Task: estimate the TM result for the neutral C vacancy (V_C) in MoNb2CN2 [P3m1, #156] (24-atom cell, from the pure elements) (remark: doubtful: it includes the strain energy of another functional's geometry).
Answer: energy of formation 3.0 eV